AmOCl (space group P4/nmm), neutral Cu interstitial, 24-atom cell by HSE06 -> total spin moment m$_{s}$ of the cell 49 Bohr magnetons, maximum local spin moment 5.448 Bohr magnetons
intermetallic Pd$_{6}$NiCu (space group C2/m, no. 12), neutral V$_\text{Pd}$ defect (next to 3 Cu, 1 Ni and 8 Pd), cell size N$_{atoms}$ = 32 by BEEF-vdW (remark: doubtful) -> total spin moment m$_{s}$ of the cell 8.714 Bohr magnetons
PdSe6Cl2 (space group P21/c), Sb substituting for Se (site 1 of 3), 1 in 24 by LDA -> total spin moment m$_{s}$ of the cell 1 Bohr magnetons, maximum local spin moment 0.562 Bohr magnetons
Ba$_{2}$In$_{2}$O$_{5}$ (barium indium oxide) (space group Pmm2, no. 25), neutral V$_\text{Ba}$ defect, cell size N$_{atoms}$ = 36 by PBEsol+D3(BJ) (remark: doubtful: the moment doesn't fit the electron count, so bands are partly filled on this k-mesh) -> total spin moment m$_{s}$ of the cell 1.556 Bohr magnetons, maximum local spin moment 0.301 Bohr magnetons
ordered ZnS$_{0.4}$Se$_{0.6}$ (space group Cm, no. 8), Cu$_\text{Zn}$ defect (site 3 of 3), 1 out of 15 by r²SCAN (remark: doubtful: the moment doesn't fit the electron count, so bands are partly filled on this k-mesh) -> total spin moment m$_{s}$ of the cell 0.557 Bohr magnetons, maximum local spin moment 0.185 Bohr magnetons
delafossite InCuO$_{2}$ (space group R$\bar{3}$m, no. 166), W$_\text{In}$ defect, 1 out of 7 by SOGGA11 (remark: doubtful: the moment doesn't fit the electron count, so bands are partly filled on this k-mesh) -> total spin moment m$_{s}$ of the cell 2.404 Bohr magnetons, maximum local spin moment 1.680 Bohr magnetons
CuMnBr$_{6}$ (copper manganese bromide) (space group C2/m, no. 12), Fe$_\text{Cu}$ defect, 1 out of 4 by HSE06 -> total spin moment m$_{s}$ of the cell 21 Bohr magnetons, maximum local spin moment 3.991 Bohr magnetons
MnFe2Al (space group I4/mmm), Sn substituting for Mn, 1 in 8 by PBEsol (remark: doubtful: the moment doesn't fit the electron count, so bands are partly filled on this k-mesh) -> total spin moment m$_{s}$ of the cell 1.585 Bohr magnetons, maximum local spin moment 2.196 Bohr magnetons
AgNCO (space group Cmcm, no. 63), Cr$_\text{Ag}$ defect, 25% Cr substitution by vdW-DF (remark: doubtful: the moment doesn't fit the electron count, so bands are partly filled on this k-mesh) -> total spin moment m$_{s}$ of the cell 4.074 Bohr magnetons, maximum local spin moment 3.643 Bohr magnetons
Rb$_{3}$PtH$_{5}$ (rubidium platinum hydride) (space group P4/mbm, no. 127), neutral V$_\text{H}$ defect (6-fold site), cell size N$_{atoms}$ = 36 by vdW-DF-cx -> total spin moment m$_{s}$ of the cell 1 Bohr magnetons, maximum local spin moment 0.132 Bohr magnetons
ordered In$_{0.6}$Ga$_{0.4}$N (space group Cm, no. 8), neutral V$_\text{In}$ defect (site 3 of 3), cell size N$_{atoms}$ = 30 by LDA (remark: doubtful: the moment doesn't fit the electron count, so bands are partly filled on this k-mesh) -> total spin moment m$_{s}$ of the cell 2.751 Bohr magnetons, maximum local spin moment 0.714 Bohr magnetons
BaZnCr$_{2}$O$_{8}$ (barium zinc chromium oxide) (space group R$\bar{3}$, no. 148), neutral V$_\text{Cr}$ defect, cell size N$_{atoms}$ = 36 by PBEsol -> total spin moment m$_{s}$ of the cell 6 Bohr magnetons, maximum local spin moment 1.376 Bohr magnetons
PdRb$_{2}$F$_{2}$Cl$_{2}$ (space group Cmmm, no. 65), neutral Cl$_\text{i}$ defect, cell size N$_{atoms}$ = 28 by r²SCAN -> total spin moment m$_{s}$ of the cell 1 Bohr magnetons, maximum local spin moment 0.250 Bohr magnetons
Y2Sc4InN7 (space group R-3m), neutral Y vacancy, 42-atom cell by r2SCAN+D3(BJ) (remark: doubtful: the moment doesn't fit the electron count, so bands are partly filled on this k-mesh) -> total spin moment m$_{s}$ of the cell 1.875 Bohr magnetons, maximum local spin moment 0.445 Bohr magnetons
CsCaI3 (space group R-3c), neutral I interstitial, 30-atom cell by TM -> total spin moment m$_{s}$ of the cell 1 Bohr magnetons
cubic FeSrO$_{3}$, K$_\text{Sr}$ defect, 1 out of 8 by PBEsol (remark: doubtful) -> total spin moment m$_{s}$ of the cell 25.4 Bohr magnetons